When the reaction S-H* + Hf(NMe2)4 → S-Hf(NMe2)3* + HNMe2 (first ligand exchange) on zinc-blende ZnS(110), with one H2S for each top Zn, a third of them split into SH and H (A = 1.22 nm² per surface cell) is calculated with rev-vdW-DF2//r²SCAN+rVV10 (remark: not checked against measurements; the reference surface relaxed to a lower form), the pre-reaction adsorption energy, negative when bound is -0.75 eV, the reaction energy after desorption of the gaseous product, relative to the separated reactants is -1.15 eV, the energy of reaction from isolated reactants to isolated products, at the best site identified is -1.27 eV, the energy change from separated reactants to products still adsorbed on the surface is -1.66 eV and the desorption energy of the gas-phase product is 0.51 eV.
We ran RPBE//rev-vdW-DF2 on CH<sub>4</sub>* → CH<sub>3</sub>* + H* on Si-terminated HfSi(210) (b < c < a) and found that its E<sub>TS</sub> − E<sub>IS</sub>, with the adsorbed reactant as initial state is 1.19 eV and its transition-state energy relative to the gas-phase reactant is 1.26 eV.
We ran DD-PBE0 on the fluorine-on-oxygen substitutional defect in InGaZnO<sub>4</sub> (amorphous) (O site originally coordinated by Ga (1.89 Å), Zn (1.95 Å) and In (2.12 Å), E<sub>F</sub> at the CBM, referenced to ½F<sub>2</sub> and ½O<sub>2</sub>) (remark: a learned potential made the glass; not checked against measurements; one site in one model) and found that its ΔE<sub>f</sub> (charge +1) is -0.48 eV and its ΔE<sub>f</sub> (charge -1) is 1.45 eV.
We ran PBE0-D3(BJ)/SMD//B3LYP-D4 on the SiHF-Si + HF<sub>2</sub>⁻ reaction in water (Si–Si cleavage, (100)-like edge of the H-capped Si10 cage) (3 added explicit waters, c(etchant) = 1 mol/L, along the associative path) (remark: this method missed its lab check) and found that its relative Gibbs energy of the pre-reactive complex (25 °C, separated reactants as zero) is 30.6 kJ mol⁻¹, its ΔG(INT) vs. separated reactants (adduct, 25 °C) is 21.0 kJ mol⁻¹, its Gibbs energy of the second transition state relative to the separated reactants (Si-F forms, Si-Si breaks and 2 H transfers, 25 °C) is 77.7 kJ/mol and its Gibbs free energy of the product complex relative to the separated reactants at 25 °C is -56.8 kJ mol⁻¹.
When an isolated pair of neutral Rb and Re atoms (lowest electronic state found, spin-unrestricted) is calculated with scalar-relativistic CCSD(T) (remark: unlike r2SCAN's), the difference between the numbers of majority- and minority-spin electrons at 1.6 Å is 2 and the difference between the numbers of majority- and minority-spin electrons at 1.8 Å is 2.
We ran rev-vdW-DF2 on the reaction CH3C(CH)CHC(CH2)CH2* + O* → CH3C(C)CHC(CH2)CH2* + OH* on Ru(10-15) (remark: not checked against measurements) and found that its ΔE<sub>r</sub> (each adsorbed species calculated separately) is -0.24 eV.
When NbCl⁻ formation by electron attachment to gas-phase NbFCl with loss of a neutral fluorine atom is calculated with ωB97M-V//ωB97X-D3(BJ) (remark: not checked against measurements; a ground state's spin is unsure), the reaction threshold energy from thermochemistry at 0 K is 5.42 eV.
We ran r²SCAN + spin-orbit coupling on hexagonal Laves phase ScOs<sub>2</sub> (r2SCAN lattice parameters and atomic positions) and found that its a-axis ρ₀λ figure of merit in the constant-mean-free-path approximation is 19.4 ×10⁻¹⁶ Ω m², its ρ₀λ product along c (constant mean free path approximation) is 7.09 ×10⁻¹⁶ Ω m² and its ρ<sub>0λ</sub> from the directionally averaged conductivity in the constant-mean-free-path approximation is 12.3 ×10⁻¹⁶ Ω m².
We ran PBEsol on HSE06 geometries on substitutional Si on the Al site in AlN (charge 0, spin 1/2, about Cs symmetry, nucleus: Si with 4 N at 1.80 to 1.89 Å, part of the defect and with the most spin) (remark: this charge is never the stable one) and found that its Voronoi spin population of the atom is 0.172 electrons.
When the gas-phase dissociative ionization e⁻ + IrCp(CO)(py) → Ir(CO)(py)⁺ + Cp + 2 e⁻ (py: pyridine) is calculated with ωB97M-V//ωB97X-D3(BJ) (remark: not checked against measurements), the reaction threshold energy from thermochemistry at 0 K is 10.01 eV.
When an isolated slab with 2 metal-atom layers built from bulk P21/c HfO<sub>2</sub> in the (100) orientation (before adsorption) is calculated with r²SCAN+rVV10 (remark: this method missed its lab check), the Δd_1,2/d<sub>bulk</sub> (cation layers counted from the surface, average of both surfaces) is -6.8 %.
When the conversion of [MoO<sub>2</sub>(OH)<sub>2</sub>(H<sub>2</sub>O)] to [MoO<sub>2</sub>(C<sub>2</sub>H<sub>3</sub>O<sub>3</sub>)(OH)(H<sub>2</sub>O)] in water with uptake of C<sub>2</sub>H<sub>4</sub>O<sub>3</sub> and release of H<sub>2</sub>O (ligand, in any protonation state: glycolate) is calculated with ωB97M-V/SMD//B3LYP-D4 with 12 explicit outer waters plus a DLPNO-CCSD(T) correction found without them (remark: not checked against measurements, and ωB97M-V/SMD's mean absolute error on binding constants is 1.8 log units), the decimal logarithm of the equilibrium constant K at 25 °C is 8.4.